First-principles data

initially adsorbate-free monoclinic HfO2(-111) after uptake of 3.1 HF per nm², A = 1.31 nm² per surface cell by r²SCAN+rVV10 (remark: a rebuilt layer, which a real surface needn't reach) => average Bader charge, before surface modification, on surface Hf atoms that receive 1 added F 2.69 e, mean atoms-in-molecules (AIM) Bader charge after the modification for surface Hf having 1 added F in its coordination shell 2.74 e, average initial length of the Hf–O back bonds left unbroken by the modification, for surface Hf atoms that bond to 1 added F 2.111 Å, mean bond distance from surface Hf carrying 1 added F to its back-bonded O neighbors, intact bonds, after modification 2.149 Å
Mo(100) surface carrying 10.1 adsorbed chlorine atoms per nm², with no termination before adsorption, A = 0.79 nm² per surface cell by r²SCAN+rVV10 (remark: r2SCAN+rVV10's magnetism here may be an artefact) => average Bader charge, before surface modification, on surface Mo atoms that receive 2 added Cl -0.10 e, mean atoms-in-molecules (AIM) Bader charge after the modification for surface Mo having 2 added Cl in its coordination shell 0.51 e, starting mean length of the surviving Mo–Mo back bonds at surface Mo to which 2 added Cl will be bonded 2.713 Å, average backbond length to Mo after the modification for surface Mo bound to 2 of the added Cl (intact backbonds only) 2.847 Å